r2SCAN+rVV10 predicts that the band of the O-H stretch of weakly hydrogen-bonded OH bonded to Si (one mode per cell) at the reacting site before the step O-Ru(C5H5)* + H2O → O-Ru(OH)* + CpH (earlier: RuCp2 binds at O-H and loses Cp as CpH) on (101)-oriented alpha-cristobalite SiO2 with 4.9 Q3 Si-OH surface sites per nm² (in-plane cell area of 1.6 nm²) (remark: such values missed their lab check in r2SCAN+rVV10; rough for a hydrogen-bonded group) has an anharmonic frequency (Morse estimate) of 3476 cm⁻¹.